First-principles data

the reaction MoH2Cp2(g) + 2 SiH3CH3(g) → MoSi2(s) + CpH(g) + 7/2 C2H2(g) + 11/2 H2(g) was studied in RPBE//rev-vdW-DF2 (remark: this method missed its lab check, putting depositions too far uphill), where its ΔE_elec of reaction equals 7.21 eV, its thermodynamic driving force as ΔG of reaction at 200 °C, each gas at 1 bar equals 2.01 eV, its thermodynamic driving force as ΔG of reaction at 300 °C, each gas at 1 bar equals 1.07 eV and its thermodynamic driving force as ΔG of reaction at 400 °C, each gas at 1 bar equals 0.13 eV. W deposition via WBr5(g) + 5/8 Si2H6(g) → W(s) + 5/4 SiBr4(g) + 15/8 H2(g) was studied in r2SCAN+rVV10//rev-vdW-DF2 (remark: this method missed its lab check, putting depositions too far uphill), where its ΔE_elec of reaction equals -3.00 eV, its thermodynamic driving force as ΔG of reaction at 200 °C, each gas at 1 bar equals -3.69 eV, its thermodynamic driving force as ΔG of reaction at 300 °C, each gas at 1 bar equals -3.82 eV and its thermodynamic driving force as ΔG of reaction at 400 °C, each gas at 1 bar equals -3.95 eV. the reaction ZrCpCl3(g) + 7/6 Si3H8(g) → ZrSi2(s) + CpH(g) + 3/2 SiCl2(g) + 25/6 H2(g) was studied in RPBE//rev-vdW-DF2 (remark: this method missed its lab check, putting depositions too far uphill), where its ΔE_elec of reaction equals 3.03 eV, its thermodynamic driving force as ΔG of reaction at 200 °C, each gas at 1 bar equals 0.41 eV, its thermodynamic driving force as ΔG of reaction at 300 °C, each gas at 1 bar equals -0.08 eV and its thermodynamic driving force as ΔG of reaction at 400 °C, each gas at 1 bar equals -0.58 eV. Within r2SCAN+rVV10//rev-vdW-DF2, the reaction Ir(MeCp)(cod)(g) + 51/10 N2H4(g) → Ir(s) + 51/5 HCN(g) + 7 H2(g) + 19/5 CH4(g) (cod: 1,5-cyclooctadiene) (remark: this method missed its lab check, putting depositions too far uphill) is found to have a ΔE_elec of reaction of 9.53 eV, a thermodynamic driving force as ΔG of reaction at 200 °C, each gas at 1 bar of -3.67 eV, a thermodynamic driving force as ΔG of reaction at 300 °C, each gas at 1 bar of -5.88 eV and a thermodynamic driving force as ΔG of reaction at 400 °C, each gas at 1 bar of -8.11 eV.